{"formula": "Zn2SbN3", "sg": "Imm2", "xc": "r²SCAN", "atomic volume [A^3/atom]": 12.9}
{"formula": "trigonal RhOSe", "sg": "P-3, no. 147", "xc": "r2SCAN+rVV10", "crystallographic density Dx [g cm⁻³]": 6.94, "decomposition energy ΔEd (compound minus competing phases) [meV per atom]": 186, "cohesion energy [eV/atom]": 4.37, "DOS(EF) [per eV per atom]": 0.77}